Compound & Symmetry & Case & Method & Remark & Result \\
\hline
BaCuRuAs2 & I-4m2 & Ca substituting for Ba, 1 in 5 & GGA-PBE & - & a-axis length 4.128 Å; lattice constant c 12.47 Å; average distance from the dopant site to its 8 nearest neighbors 3.408 Å; relative variation of the volume per atom -2.309 % \\
Ta2NbN3 & P3 & neutral N vacancy (next to 2 Nb and 3 Ta), 36-atom cell, from the pure elements & r²SCAN & - & E$_{f}$ 3.6 eV \\
BiSbSeTe$_{2}$ & R3m, #160 & 2D sheet, 3 layers & HSE06@PBE & doubtful & electron affinity χ 4.1 eV \\
O$_{4}$TiW & I$\bar{4}$m2, #119 & - & GGA-PBEsol & - & c$_{33}$ 251.4 GPa; c$_{44}$ 60.37 GPa \\